Compound & System & Method & Remark & Electronic reaction energy [eV] & Reaction free energy with each gas at 1 bar (200 °C) [eV] & Reaction free energy with each gas at 1 bar (300 °C) [eV] & Reaction free energy with each gas at 1 bar (400 °C) [eV] \\
\hline
the reaction MoCp(CO)2(NO)(g) + 5 O2(g) → Mo(s) + 6 CO2(g) + CO(g) + 5/2 H2(g) + 1/2 N2(g) & - & RPBE//rev-vdW-DF2 & this method missed its lab check, putting depositions too far uphill & -20.46 & -23.07 & -23.53 & -24.00 \\
the reaction IrF6(g) + B2H6(g) → Ir(s) + 2 BF3(g) + 3 H2(g) & - & RPBE//rev-vdW-DF2 & this method missed its lab check, putting depositions too far uphill & -11.62 & -13.69 & -14.06 & -14.43 \\
reaction Ru(dmpd)2(g) + 3 CH3CH(CH3)OH(g) → Ru(s) + 3 CH3C(CH3)O(g) + 7 C2H4(g) & dmpd: 2,4-dimethylpentadienyl & optB88-vdW//rev-vdW-DF2 & this method missed its lab check, putting depositions too far uphill & 4.33 & -1.40 & -2.46 & -3.51 \\
reaction [RhCl(PF3)2]2(g) → 2 Rh(s) + 4 PF3(g) + Cl2(g) & - & rev-vdW-DF2 & this method missed its lab check, putting depositions too far uphill & 3.83 & 0.51 & -0.11 & -0.72 \\
the reaction 5 AlH3(N(CH3)3)(g) + TiF4(g) → Al3Ti(s) + 2 AlHF2(g) + 5 N(CH3)3(g) + 13/2 H2(g) & - & r²SCAN+rVV10//rev-vdW-DF2 & this method missed its lab check, putting depositions too far uphill & 0.00 & -4.73 & -5.64 & -6.56 \\
reaction 2 MoOCl4(g) + 7/2 SiH4(g) → MoSi2(s) + MoO2Cl2(g) + 3/2 SiCl4(g) + 7 H2(g) & - & RPBE//rev-vdW-DF2 & this method missed its lab check, putting depositions too far uphill & -4.91 & -6.99 & -7.38 & -7.78 \\
the reaction Ti(N(CH3)2)3Cp(g) + 2 SiH3N(CH3)2(g) → TiSi2(s) + 5 CH3NCH2(g) + 5/2 C2H4(g) + 3 H2(g) & - & r²SCAN+rVV10//rev-vdW-DF2 & this method missed its lab check, putting depositions too far uphill & 7.58 & 1.74 & 0.66 & -0.42 \\
reaction Al3Sc(s) + AlCl3(g) → ScCl3(s) + 4 Al(s) & - & rev-vdW-DF2 & this method missed its lab check, putting depositions too far uphill & -1.77 & -0.94 & -0.78 & -0.62 \\
reaction Ni(iPr-dad)2(g) + 2/3 Si3H8(g) → NiSi2(s) + iPr-dad(g) + CH3CHCH2(g) + CH2CCH2(g) + 2 HCN(g) + 14/3 H2(g) & iPr-dad: 1,4-diisopropyl-1,4-diazabutadiene & RPBE//rev-vdW-DF2 & this method missed its lab check, putting depositions too far uphill & 3.29 & -3.23 & -4.39 & -5.56 \\
the reaction NbF5(g) + 13/2 SiH3Cl(g) → NbSi2(s) + 5/4 SiF4(g) + 13/4 SiH2Cl2(g) + 13/2 H2(g) & - & rev-vdW-DF2 & this method missed its lab check, putting depositions too far uphill & -4.02 & -5.54 & -5.82 & -6.11 \\
reaction Ir(MeCp)(chd)(g) → Ir(s) + 33/4 C(s) + 15/4 CH4(g) & chd: 1,3-cyclohexadiene & RPBE//rev-vdW-DF2 & this method missed its lab check, putting depositions too far uphill & -4.45 & -6.23 & -6.56 & -6.87 \\
reaction Co(EtCp)2(g) + 4 SiH3Cl(g) → CoSi2(s) + 2 cyclo[C(CHCH3)CHCHCHCH](g) + 2 SiCl2(g) + 7 H2(g) & - & RPBE//rev-vdW-DF2 & this method missed its lab check, putting depositions too far uphill & 2.81 & -1.37 & -2.12 & -2.89 \\